First-principles data

## Al1 N1, Cd replacing Al, charge +1, spin 1, about C1 symmetry, nucleus: Al with 4 N at 1.88 to 1.89 Å, 3.81 Å from the atom with the most spin
DD-PBE0 on HSE06 geometries results
quadrupole coupling eQVzz/h of ²⁷Al: -2.93 MHz
net spin on the atom (in its Voronoi cell): 0.002 electrons

## alpha-Al2O3 (R-3c), C on Al's site next to Ga on Al's site, charge +2, spin 1/2, about C1 symmetry, nucleus: Al with 5 O at 1.80 to 1.94 Å, 1.88 Å from the atom with the most spin
DD-PBE0 on HSE06 geometries results
quadrupole coupling eQVzz/h of ²⁷Al: 5.58 MHz
net spin on the atom (in its Voronoi cell): -0.004 electrons